Computed values

## Al₃B₂NAs₄ [R3m, rhombohedral]
PBEsol results
electronic density of states near the Fermi level (within about 0.2 eV): 0.140 states/eV per atom

## VNi₅ [C2/m, monoclinic], +0.5% uniaxial strain along [001]
r²SCAN+rVV10 results
electronic density of states near the Fermi level (within about 0.2 eV): 0.986 states/eV per atom
E_strain: 0.212 meV/atom
uniaxial normal stress (compression negative): 1.277 GPa

## BaCuO₂ (barium cuprate) [Cmcm, orthorhombic]
MGGAC results
electronic density of states near the Fermi level (within about 0.2 eV): 0.169 states/eV per atom

## Heusler ScPd₂In [Fm3̄m, cubic], on the lattice of TiPd2In
r²SCAN results
electronic density of states near the Fermi level (within about 0.2 eV): 0.451 states/eV per atom
mean magnitude of the group velocity on the Fermi surface: 6.907 10⁵ m/s
ħω_p (directional average): 6.028 eV
directionally averaged resistivity–mean free path product: 9.675 10⁻¹⁶ Ω m²

## RhPd₅ [P4/mmm, tetragonal], -2% biaxial strain in the (100) plane
TM results
electronic density of states near the Fermi level (within about 0.2 eV): 1.907 states/eV per atom
E_strain: 11.48 meV/atom
mean in-plane normal stress in the tension-positive convention: -6.159 GPa

## Hf₄PtPd [P4/mmm, tetragonal], -1.2% uniaxial strain along [001]
TM results
electronic density of states near the Fermi level (within about 0.2 eV): 0.523 states/eV per atom
E_strain: 0.823 meV/atom
uniaxial normal stress (compression negative): -1.226 GPa

## V₆Ge₂P [P6̄2m, hexagonal]
r²SCAN results
electronic density of states near the Fermi level (within about 0.2 eV): 0.998 states/eV per atom

## AlGa₃N₃P [Cm, monoclinic]
PBEsol results
electronic density of states near the Fermi level (within about 0.2 eV): 0.034 states/eV per atom

## Ta2VMoGa2 [P-4m2], on the lattice of Hf2VMoGa2
r²SCAN results
electronic density of states near the Fermi level (within about 0.2 eV): 0.379 states/eV per atom

## ZrNbSiC [P6₃mc, hexagonal], on the lattice of ZrNbAlC
r²SCAN+SOC results
electronic density of states near the Fermi level (within about 0.2 eV): 0.375 states/eV per atom

## orthorhombic ruthenium diboride, +1% biaxial strain in the (010) plane
LDA results
electronic density of states near the Fermi level (within about 0.2 eV): 0.229 states/eV per atom

## Nb₂Al₃ [P4/m, tetragonal], on the lattice of Zr2Al3
PBEsol results
electronic density of states near the Fermi level (within about 0.2 eV): 0.577 states/eV per atom